## InIr2Ti2 (P4/mbm, No. 127), In_Ti× center, 30-atom supercell, referenced to the pure elements
PBEsol results
formation enthalpy: 1.8 eV

## YLaO4(010) surface (Cm, No. 8), 5.9 Å slab
EV93 results
conduction band minimum below the vacuum level: 1.4 eV

## W2SeTe3 (P2/m, No. 10), 2D form, number of layers: 2
HSE06 results
theoretical energy band gap: 1.4 eV

## Sb2SSeI2 (Pm), neutral Se-on-I antisite (3-fold site), 24-atom cell, from the pure elements
HSE06+D3(BJ) results
remark: doubtful: it includes the strain energy of another functional's geometry
formation enthalpy: 1.7 eV

## TaLaN2O (Pmc21, No. 26)
r2SCAN results
remark: doubtful
harmonic mean of the directional hole effective masses: 1.421 mₑ

## Zn3Cd2Mg2S7 (P1, No. 1)
PBEsol results
theoretical width of the largest electronic gap close to EF: 1.939 eV
theoretical highest occupied to lowest unoccupied eigenvalue gap: 1.939 eV

## GaPd2Y3 (P4/mmm, No. 123), La_Y center (8-fold site), 1 out of 12
r²SCAN+SOC results
N(E) within ~0.4 eV of EF: 0.565 states/eV per atom

## Pd12MnSb3 (P4/mmm, No. 123), V_Pd× center (site 2 of 5), 32 atoms per supercell
r2SCAN results
N(E) within ~0.4 eV of EF: 0.419 states/eV per atom
spin polarization around the Fermi energy: -5.38 %
net magnetic moment of the simulation cell (spin only): 9.846 μB
largest single-site spin moment (m_max): 4.206 μB

## AlB2P3 (Pmm2, No. 25), Ge_Al center, 1 out of 8
LDA results
remark: doubtful: it includes the strain energy of another functional's geometry
energy of substitution: 1.1 eV

## Lu2AlNbO7 (Cm), neutral Nb interstitial, 33-atom cell
RS-DDH results
theoretical width of the largest electronic gap close to EF: 3.391 eV
theoretical highest occupied to lowest unoccupied eigenvalue gap: 2.781 eV
net magnetic moment of the simulation cell (spin only): 1 μB
largest single-site spin moment (m_max): 0.415 μB

## HfMoN2 (Pnma), (100) surface, 8.1 Å film
BLYP results
N(E) within ~0.2 eV of EF: 0.402 states/eV per atom

## NaK3P2O6F2 (P-3m1, No. 164), V_F× center, 42-atom supercell, referenced to the pure elements
r²SCAN+D3(BJ) results
formation enthalpy: 5.6 eV

## PtCoFe (I4mm, No. 107)
HSE06 results
theoretical energy band gap: 0.0 eV

## MoTiS4 (Cm, No. 8), 2D form, number of layers: 2
r²SCAN+D3(BJ) results
average nearest-neighbor distance: 2.403 angstrom
thickness d from the bottommost to the topmost atom: 9.185 angstrom
average interlayer spacing: 6.050 angstrom

## PtHf6Ge2 (P31m, No. 157), Ag_Pt center, 1 out of 6
r2SCAN results
energy of substitution: 2.9 eV

## La3BaTe4 (Cmmm, No. 65)
r2SCAN results
N(E) within ~0.4 eV of EF: 0.562 states/eV per atom

## MoW4Ta3 (P4/mmm, No. 123), Bi_Ta center (site 2 of 2), 1 out of 12
r2SCAN results
N(E) within ~0.4 eV of EF: 0.561 states/eV per atom

## AuNbSe2(11-20) surface (P63/mmc, No. 194), 8.5 Å slab
r2SCAN results
average nearest-neighbor distance: 2.476 angstrom
separation of the film's two opposite outermost atomic planes: 7.266 angstrom
minimum interatomic distance: 2.432 angstrom

## Ti5WC4Si2 (P3m1, No. 156), V_Si× center (next to 3 Ti and 3 W), 48-atom supercell, referenced to the pure elements
PET-OMat-S (machine-learned potential) results
formation enthalpy: 1.6 eV

## SnZnRh4Sc2 (R-3m, No. 166), In_Zn center, 1 out of 4
HSE03 results
N(E) within ~0.4 eV of EF: 0.333 states/eV per atom

## K2LiSb (Cmcm), neutral Li-on-Sb antisite, 32-atom cell, from the pure elements
PBEsol results
remark: doubtful
formation enthalpy: 3.0 eV

## Ga2NiLu (Cmcm, No. 63)
HSE06 results
atomic volume: 17 Å³/atom

## Mo2TiWS8 (Pmm2, No. 25), Mo_i× center, 24-atom supercell, referenced to the pure elements
rVV10 results
remark: doubtful: the cells may differ in a second way, such as a distortion that only some of them made, so their differences needn't come from the stated change
formation enthalpy: 0.4 eV

## HfMoAs (P31m)
r²SCAN+D3(BJ) results
N(E) within ~0.4 eV of EF: 0.394 states/eV per atom

## NbMoGe4 (C2/m)
r2SCAN results
lattice constant a: 9.001 angstrom
length of lattice vector b: 3.347 angstrom
unit-cell parameter c: 6.712 angstrom

## Ni4Rh5 (I4/mmm, No. 139)
HISS results
N(E) within ~0.2 eV of EF: 0.309 states/eV per atom
spin polarization around the Fermi energy: -42.54 %
largest single-site spin moment (m_max): 1.444 μB

## RuSrPF (P4/nmm, No. 129)
HISS results
theoretical energy band gap: 0.0 eV

## Hf2LaNaO6 (Imm2, No. 44), Nb_Hf center, 1 out of 8
r²SCAN+D3(BJ)-ATM results
remark: doubtful: it includes the strain energy of another functional's geometry
energy of substitution: 3.2 eV

## Sr4SbP2 (I-42d), neutral Xe interstitial, 28-atom cell, from the pure elements
HSE06 results
remark: doubtful: it includes the strain energy of another functional's geometry
formation enthalpy: 0.0 eV

## Pt2W5Ta (P-4m2, No. 115)
PET-OMAD-S (machine-learned potential) results
polycrystalline shear wave velocity: 2.183 km s⁻¹
Debye characteristic temperature from elastic data: 291.8 K

## Y3LaS6(010) surface (P21/m, No. 11), 4.0 Å slab
r2SCAN results
surface energy per unit area: 0.5 J/m2

## MnSr3N3 (P63/m, No. 176)
optB86b-vdW results
N(E) within ~0.4 eV of EF: 0.476 states/eV per atom
spin polarization around the Fermi energy: 55.20 %
largest single-site spin moment (m_max): 1.073 μB